amorphous InGaZnO_x (In/Ga/Zn molar ratio 1/1/4), O atom (bonded to 2 In and 2 Zn; 3.08 Å from the defect) at interstitial H (charge -1; as H on metal; nearest metals Zn at 1.6 Å, Zn at 2.0 Å, Zn at 2.5 Å, Zn at 2.7 Å and Zn at 3.1 Å) / LAK on r²SCAN geometries (remark: such values missed their lab check; a learned potential made the glass; usually not the lowest form at this charge) / quadrupole coupling C_Q of ¹⁷O: -3.26 MHz
reaction RuCp2* → Ru(Cp)* + (Cp)* on Ru(10-15) precovered with 1.8 (Cp) per nm², surface cell area 1.69 nm² / RPBE//rev-vdW-DF2 (remark: the barrier may be too high, as the path starts above the reactants' lowest state; it binds differently on the clean surface) / energy of the transition state less that on the clean surface, both relative to the gas: 2.25 eV
low-cristobalite SiO₂(101) (single-silanol coverage: 4.9 nm⁻²), band of the bend of CH bonded to two C and Hf (mixed with the rock of CH3 bonded to N; the 3rd highest in wavenumber of 6 such; 2 modes per cell) at the reacting site after the step O-H* + HfCp(NMe2)3 → O-Hf(C5H5)(NMe2)2* + HNMe2, cell area 1.6 nm² / r²SCAN+rVV10 (remark: the product may have lower forms) / share of the named motion in the band: 49 %
Li single atom on suspended monolayer h-BN with a single V_N defect, transition-state structure for through-plane migration across the sheet / r²SCAN+rVV10 / height above the sheet's mid-plane: -0.55 Å / Bader charge of Li: 0.85 e / Hirshfeld moment of Li: 0.10 μB / net spin moment: 0 μB / shortest Li-B distance: 1.80 Å / shortest Li-N distance: 2.06 Å
thermal ALD of Al3Sc on Al/Sc-terminated Al3Sc(111) from Sc(Me-amd)3, then Al(C2H5)3, doses: 10 Pa for 2 s then 100 Pa for 10 s, with 5 s purges, Me-amd: N,N'-dimethylacetamidinate / a mean-field microkinetic model on r²SCAN+rVV10//rev-vdW-DF2 (worse than guessing on published processes) (remark: this model missed its lab check; the precursor already loosens a ligand as it lands; the model has no sink for the precursor's carbon, so any that stays limits growth; no growth of Al3Sc, with solid C favoured; that may be false, as this functional puts deposition too far uphill) / net Al growth per cycle (200 °C): 0.00 atoms/nm² / net Sc growth per cycle (200 °C): 0.00 atoms/nm² / net Al growth per cycle (300 °C): 0.00 atoms/nm² / net Sc growth per cycle (300 °C): 0.00 atoms/nm²
Al(CH₃)F* dissociation to Al(CH₃)* + F* at the (321) surface of molybdenum / harmonic transition-state theory on rev-vdW-DF2 (remark: this method missed its lab check on barriers) / log10 of the forward rate constant in s⁻¹ (200 °C): 11.7 / log10 of the forward rate constant in s⁻¹ (300 °C): 11.9 / log10 of the forward rate constant in s⁻¹ (400 °C): 12.0 / log10 of the backward rate constant in s⁻¹ (300 °C, per site at unit coverages): 9.8
amorphous InGaZnO₄ with a low mass density of 4.75 g cm⁻³, O atom (bonded to 2 Ga and 1 Zn; 2.74 Å from the defect) at an O vacancy holding one H (charge +1; as H on metal; the missing O was bonded to 2 In and 1 Ga; nearest metals Ga at 1.9 Å, In at 2.1 Å, In at 2.5 Å, Ga at 3.3 Å and In at 3.7 Å) / DFT (r2SCAN) (remark: such values missed their lab check; a learned potential made the glass) / quadrupole coupling C_Q of ¹⁷O: 5.48 MHz / field-gradient asymmetry η: 0.56
clean Mo(110) compared with amorphous SiO₂ with an OH density of 4.1 nm⁻², initial uptake of MoOCl4 after the inhibitor pyridine (100 Pa; a layer with a one-molecule gap in each cell wherever it stays), precursor supplied at 10 Pa / transition-state theory on rev-vdW-DF2//r²SCAN+rVV10 (no better than guessing on published processes) (remark: this method missed its lab check on sticking probabilities; first steps on ideal surfaces, not a film's selectivity; one patch of a glass that a learned potential made; the slab has a lower form; this approach missed its lab check on selectivity; uptake on Mo(110) is rough) / log10 of the uptake rate on Mo(110) over that on SiO2 (250 °C): 2.3 / log10 of the uptake rate on Mo(110) over that on SiO2 (400 °C): 2.9 / log10 of the uptake rate on Mo(110) over that on SiO2 (550 °C): 3.2
Co + Sr system (two neutral atoms in free space), lowest state identified, atoms colliding head-on, vs. initial relative kinetic energy / scalar-relativistic ωB97M-V (remark: not checked against measurements) / distance of closest approach (at 1000 eV): 0.587 Å / distance of closest approach (at 3000 eV): 0.4076 Å
gas-phase H⁻ elimination from CHF₃⁻ (a complex of weakly interacting fragments) to form CF₃ / ωB97M-V//ωB97X-D3(BJ) (remark: not checked against measurements; the ion is at best metastable) / dissociation energy at 0 K: 2.81 eV
Si₂Ta in #181, (11-21) face, outer planes as cut: Si/TaSi/Si/TaSi at depths of 0.0/0.1/1.5/1.6 Å / r²SCAN+rVV10//rev-vdW-DF2 (remark: not checked against measurements) / surface energy: 2.91 J/m2
(2×1)-reconstructed Si(100) surface with one Si–NH₂ and one Si–H per dimer, all Si–NH₂ on the same side of the row, Hf atom (bonded to 4 Cl, and to 2 N of the surface) of intact adsorbed HfCl4, θ = 0.85 nm⁻² / r²SCAN ΔSCF on r²SCAN+rVV10 geometries (remark: its lab check passed, but had no case like this; its calibration, in a metal, may not carry over; less sure, as electrons probably drifted into a level that the hole pulls down; less sure for a transition metal in a compound) / core-level Hf 4f7/2 binding energy (from the vacuum level of the adsorbate-free surface, calibrated to one measured line): 21.21 eV